Computed values

Q: What does r2SCAN meta-GGA give for Sr2RhGe2 [C2/m]?
A: The real part of the dielectric constant at a wavelength of 633 nm is 2.5 and the imaginary part of the dielectric function at 633 nm is 14.

Q: What does r2SCAN meta-GGA give for Fe3Ni4 [Immm]?
A: The real part of the dielectric constant at a wavelength of 633 nm is -4.3 and the imaginary part of the dielectric function at 633 nm is 28.

Task: estimate the r2SCAN meta-GGA result for MgNi2Ga3 [Cmcm].
Answer: real part of the dielectric constant at a wavelength of 633 nm -4.7 and imaginary part of the dielectric function at 633 nm 14

Task: estimate the r2SCAN meta-GGA result for Ni5PtAl6 [Cmmm].
Answer: real part of the dielectric constant at a wavelength of 633 nm 1.2 and imaginary part of the dielectric function at 633 nm 7.2

Q: What does r2SCAN+rVV10 give for AgSb5 [Cmmm]?
A: The real part of the dielectric constant at a wavelength of 633 nm is -30 and the imaginary part of the dielectric function at 633 nm is 25.

Task: estimate the r2SCAN meta-GGA result for Sr3Pt2Si4 [C2/m].
Answer: real part of the dielectric constant at a wavelength of 633 nm 1.4 and imaginary part of the dielectric function at 633 nm 13

Q: What does r2SCAN meta-GGA give for Y2Co3Si [R-3m]?
A: The real part of the dielectric constant at a wavelength of 633 nm is -2.4 and the imaginary part of the dielectric function at 633 nm is 18.

Q: What does r2SCAN meta-GGA give for half-Heusler YAuPb?
A: The real part of the dielectric constant at a wavelength of 633 nm is 10 and the imaginary part of the dielectric function at 633 nm is 32.